Formula, Space group, Case, Method, Remark, Result
gaseous InF2⁺, -, "singlet, cation of: indium difluoride", ωB97X-D3(BJ), -, In-F distance (center to ligand) 1.845 Å; F-In-F angle 180 degrees
Cu, Fm-3m, "Rh-C pair (Rh on Cu's site and interstitial C), 3.09 Å pair in a 108-site cell, 3 host atoms common to both first shells, C–Cu coordination number 6", r²SCAN, -, shortest C-Cu distance 1.90 Å
reaction Ti(N(CH3)2)2* → Ti(N(CH3)2)* + N(CH3)2* on Si-terminated C54-TiSi2(111), -, -, optB88-vdW//rev-vdW-DF2, the same calculation in rev-vdW-DF2 missed its lab check, activation barrier from the adsorbed reactant 0.21 eV
pristine monoclinic HfO2(-111), -, "O atom (bonded to H and C, and to Hf of the surface) of intact adsorbed hexafluoroacetylacetone (enol), surface coverage 0.76 nm⁻²", HSE06 ΔSCF on r2SCAN+rVV10 geometries, "its lab check passed, but had no case like this; at best metastable, as a reacted form is lower", "core-level O 1s binding energy (from the vacuum level of the adsorbate-free surface, calibrated to one measured line) 539.19 eV; core-level O 1s binding-energy shift (relative to the substrate's own line) 3.71 eV"
InAl7N8, Cm, "Na on Al's site, an ordered alloy, on the 2a site with 4 N neighbours at a mean 1.91 Å", r2SCAN with HSE06 band edges, a further charge may be stable, highest stable charge 0.00 e; lowest stable charge -2 e
Rh, Fm-3m, "stretched along [100], otherwise unconstrained", RPBE, -, true tensile stress (at 1% tensile strain) 2.86 GPa; true tensile stress (at 2.5% tensile strain) 6.99 GPa; true tensile stress (at 5% tensile strain) 13.3 GPa; true tensile stress (at 7.5% tensile strain) 18.8 GPa; true tensile stress (at 10% tensile strain) 23.3 GPa
bimolecular gas-phase exchange SiF4 + SiH3N(CH3)2 → SiF3N(CH3)2 + SiH3F, -, -, transition-state theory with Eckart tunneling on ωB97M-V//ωB97X-D3(BJ), not checked against measurements, "log10 of the reaction probability per collision (100 °C, high-pressure limit) -10.9; log10 of the reaction probability per collision (200 °C, high-pressure limit) -9.9; log10 of the reaction probability per collision (300 °C, high-pressure limit) -9.2; log10 of the reaction probability per collision (400 °C, high-pressure limit) -8.7"
Al3Li intermetallic, Pm-3m, Al-Li divacancy, RPBE, the same calculation in r2SCAN missed its lab check on diffusion in compounds; its lowest form is 2 × Li vacancy plus Li on Al's site, effective formation energy (stoichiometric crystal at 300 °C) 1.39 eV
"β-Si3N4 (0001) surface with NH2 and NH densities of 6.0 and 6.0 nm⁻², respectively", -, "reaction N-Zr(C5H5)(NMe2)2* + NH3 → N-Zr(C5H5)(NH2)(NMe2)* + HNMe2 (co-reactant's ligand exchange; following N-H* + ZrCp(NMe2)3 → N-Zr(C5H5)(NMe2)2* + HNMe2; the grafted Zr is bonded to one NH of the surface), cell cross-section 1.50 nm² parallel to the surface", ωB97M-V//r2SCAN+rVV10 with a CCSD(T) cluster correction, not checked against measurements, "adsorption energy before reaction (negative if bound) -0.37 eV; reaction energy (from the separated reactants to the separated products) 0.21 eV; reaction energy (from the separated reactants to the adsorbed products, before desorption) 0.01 eV; desorption energy of the gaseous product 0.20 eV"
cubic Dy2O3, -, B(O) center, DD-RSH-CAM, an unsure finite-size correction; the host's gap may be too wide; 4f levels left out, transition level above valence band (+5/+4) 3.25 eV; transition level below conduction band (+5/+4) 3.48 eV
monoclinic (P21/c) HfO2 with Si on 3.12% of the cation sites and uncompensated vacancies on 1.56% of the O sites, -, "stress-free, one quasi-random Hf31SiO63 cell", r2SCAN+rVV10, not checked against measurements, energy relative to the polar Pca21 phase -37.4 meV per formula unit
the gas-phase dissociation IrCp(CO)2⁺ → Ir(CO)2⁺ + Cp, -, -, ωB97M-V//ωB97X-D3(BJ), not checked against measurements; a ground state's spin is unsure, dissociation energy at 0 K 5.14 eV
non-crystalline Ga2O3, -, "O atom (bonded to 3 Ga at 1.82 to 1.91 Å), melt-quench model no. 4, without defects", HSE06 on r2SCAN geometries, such values missed their lab check; a learned potential made the glass, quadrupole coupling C_Q of ¹⁷O 6.85 MHz
CsCl-type RuAl Σ3 (111)[1-10] symmetric tilt boundary with Mn replacing Ru, -, 3.24 solutes per nm² of boundary, PBEsol, -, magnetic moment of the Mn solute 2.39 μB
bare Ru(0001), -, "tricarbonyl(2,3-dimethylbutadiene)ruthenium adsorbed on a full inhibitor layer of trimethoxy(propyl)silane (bound by Si(nPr)(OMe)3 → SiC6H15O3* + ½ H2; 1.9 per nm²), 1.57 nm² cell", r2SCAN+rVV10, not checked against measurements, molecular adsorption energy (negative if bound) -0.56 eV
elementary step NHNH* → 2NH* on the Mo(321) surface, -, -, harmonic transition-state theory on rev-vdW-DF2, this method missed its lab check on barriers, "log10 of the forward rate constant in s⁻¹ (200 °C) 11.8; log10 of the forward rate constant in s⁻¹ (300 °C) 12.1; log10 of the forward rate constant in s⁻¹ (400 °C) 12.2; log10 of the backward rate constant in s⁻¹ (300 °C, per site at unit coverages) -9.6; log10 of the reaction probability per collision from the gas (300 °C) 0.0"